Calculated properties

When Ag2CdSiSe2Te2 (C2, monoclinic) is calculated with PBEsol, the polycrystalline shear modulus in the Voigt-Reuss-Hill approximation is 14.91 GPa, the Hill Young's modulus E_H is 40.59 GPa and the polycrystalline Poisson's ratio ν (Hill average) is 0.361.
When strontium calcium sulfide (SrCa4S5) (C2/m, monoclinic) is calculated with PET-MAD-S 1.6 (machine-learned potential), the polycrystalline shear modulus in the Voigt-Reuss-Hill approximation is 38.63 GPa, the Hill Young's modulus E_H is 94.79 GPa, the polycrystalline Poisson's ratio ν (Hill average) is 0.227, the polycrystalline P-wave velocity is 6.236 km/s, the aggregate shear-wave velocity V_S is 3.706 km/s and the Debye temperature derived from elastic moduli is 422.9 K.
We ran r2SCAN on a hafnium atom occupying a tungsten lattice site in tungsten ruthenium boride (WRuB4) (P-6m2, hexagonal) (substitution level 1/4) (remark: doubtful) and found that its substitution energy is 0.98 eV.
We ran r2SCAN on the (100) surface of Mg-Y-In compound MgY4In3 (I4/mmm, tetragonal) (t_film = 7.9 Å) and found that its mean density of states in a window of roughly ±0.2 eV centred on E_F is 0.960 states/eV per atom.
When a neutral vacant zinc site in magnesium cadmium zinc oxide (Mg2CdZn2O5) (C2, monoclinic) (vs. pure elements, 30 atoms/cell) is calculated with r2SCAN, the E_f is 6.66 eV.
When cadmium mercury zinc selenide (CdHg3ZnSe5) (Imm2, orthorhombic) is calculated with r²SCAN+D4 (remark: doubtful: the gap is so narrow that the bands may be crossed or inverted), the calculated band gap is 0.03 eV.
We ran r2SCAN on Mg2Au4AgAl (R-3m) and found that its unit-cell parameter a is 4.573 Å, its lattice constant c is 22.57 Å, its density is 11.84 g cm⁻³, its mean nearest-neighbor separation is 2.714 Å and its shortest interatomic distance d_min is 2.634 Å.
When the (11-20) surface of Sr-Mg-Pt compound SrMg2Pt (R3m, rhombohedral) (t_film = 6.9 Å) is calculated with r²SCAN+SOC (remark: doubtful: it includes the strain energy of another functional's geometry), the surface energy σ is 0.76 J/m^2.
We ran rev-vdW-DF2 on an indium atom occupying a silver lattice site in Ag-Cu-Au-Sn compound AgCuAu2Sn2 (C2/m, monoclinic) (substitution level 1/6) and found that its mean density of states in a window of roughly ±0.4 eV centred on E_F is 0.315 states/eV per atom.
When the neutral aluminum self-interstitial in Sr-Ga-Al compound Sr2Ga3Al (P-6m2, hexagonal) (vs. pure elements, 24 atoms/cell) is calculated with r2SCAN, the E_f is 1.26 eV.
We ran HSE06 on a neutral vacant oxygen site in barium iridium oxide (Ba2IrO4) (P4/mmm, tetragonal) (vs. pure elements, 28 atoms/cell) (remark: not the ground state; doubtful: it includes the strain energy of another functional's geometry) and found that its E_f is 3.28 eV.
We ran HSE06 on the (101) surface of Pt-Cu-Ga compound PtCuGa4 (P4/mmm, tetragonal) (t_film = 10.1 Å) and found that its mean density of states in a window of roughly ±0.2 eV centred on E_F is 0.310 states/eV per atom.
When PtPd3Cu3 (R-3) is calculated with SevenNet-l3i5 (machine-learned potential), the E_form is -0.12 eV atom⁻¹.
We ran SevenNet-0 (machine-learned potential) on the (110) surface of Sc3Ru2Ni (P4/mmm) (4.5 Å film) and found that its surface energy σ is 1.30 J/m^2.
We ran HSE06 on the Fe-Co compound Fe5Co (P-1, triclinic) and found that its V/N is 12.2 Å³/atom.
We ran HSE06 on a neutral vacant titanium site (3-fold site) in Ti2MoC2Si (P-6m2, hexagonal) (supercell size: 48 atoms) and found that its mean density of states in a window of roughly ±0.4 eV centred on E_F is 0.302 states/eV per atom.
When rhodium zinc silicide (Rh5Zn4Si) (P4/mmm, tetragonal) is calculated with HISS, the calculated band gap is 0.00 eV.
We ran SevenNet-0+D3(BJ) (machine-learned potential) on a chlorine atom occupying a selenium lattice site (6-fold site) in bismuth selenide (Bi8Se3) (C2/m, monoclinic) (substitution level 1/9) (remark: doubtful) and found that its substitution energy is -0.51 eV.
When a cadmium atom occupying a vanadium lattice site in magnesium vanadium oxide (MgV2O4) (I4_1/amd, tetragonal) (substitution level 1/8) is calculated with r2SCAN, the unit-cell parameter a is 5.965 Å, the lattice constant c is 8.546 Å, the average distance from the dopant site to its 6 nearest neighbors is 2.248 Å and the relative variation of the volume per atom is 3.419 %.
We ran PBEsol on a germanium atom occupying a silicon lattice site (site 1 of 2) in beta-diplatinum silicide (dopant: Ge, 11.1%) and found that its mean density of states in a window of roughly ±0.4 eV centred on E_F is 0.194 states/eV per atom.
When a neutral hydrogen interstitial defect in Ba-Zn-Ga compound Ba8ZnGa2 (P-1, triclinic) (vs. pure elements, 33 atoms/cell) is calculated with HSE06 (remark: doubtful: it includes the strain energy of another functional's geometry), the E_f is -0.77 eV.
We ran r2SCAN on a neutral vacant chlorine site in Tl2TiFCl4 (P4/mmm, tetragonal) (supercell size: 32 atoms) and found that its total magnetization of the cell is 5 μ_B and its highest spin magnetic moment among all atomic sites is 1.015 μ_B.
We ran PBEsol on Nb substituting for Ti in HfTiB4 (I-4m2) (1 in 9) and found that its substitution energy is 0.48 eV.
We ran SG4 on the (11-20) surface of V2CS (R-3m, rhombohedral) (t_film = 9.1 Å) (remark: doubtful: it includes the strain energy of another functional's geometry) and found that its surface energy σ is 2.40 J/m^2.
When In6TeS3Se2 (Cm, monoclinic) is calculated with PET-OMAD-S+D3(BJ) (machine-learned potential), the B_0 is 34 GPa.
When the (101) surface of Sc-In-Ga compound Sc5In4Ga (P4/mmm, tetragonal) (t_film = 9.4 Å) is calculated with LDA (remark: doubtful: it includes the strain energy of another functional's geometry), the surface energy σ is 1.60 J/m^2.
We ran r²SCAN+rVV10 on an arsenic atom occupying a sulfur lattice site (site 5 of 8) in titanium tin platinum sulfide (TiSnPt2S8) (P3m1, trigonal) (substitution level 1/32) and found that its unit-cell parameter a is 3.561 Å, its lattice constant c is 21.71 Å, its average distance from the dopant site to its 3 nearest neighbors is 2.457 Å and its relative variation of the volume per atom is -1.076 %.
When a sulfur atom occupying an arsenic lattice site (site 2 of 2) in TaNb3As2P2 (C2, monoclinic) (substitution level 1/8) is calculated with vdW-DF3-opt2 (remark: doubtful: it includes the strain energy of another functional's geometry), the substitution energy is -1.09 eV.
We ran HSE06 on W2Sn2Te3S5 (P1) (remark: doubtful: the cells may differ in a second way, such as a distortion that only some of them made, so their differences needn't come from the stated change) and found that its mean density of states in a window of roughly ±0.4 eV centred on E_F is 0.320 states/eV per atom.
We ran HSE06 on the (001) surface of cubic NaO3Cl (t_film = 9.9 Å) and found that its CBM depth below vacuum is 0.72 eV.
When Zn substituting for Si in TiSi2 (P3212) (1 in 18) is calculated with PBEsol, the substitution energy is 1.55 eV.
When the (010) surface of Ir-Co-Al compound IrCo4Al5 (Cmmm, orthorhombic) (t_film = 10.1 Å) is calculated with r²SCAN+rVV10, the mean density of states in a window of roughly ±0.2 eV centred on E_F is 0.539 states/eV per atom.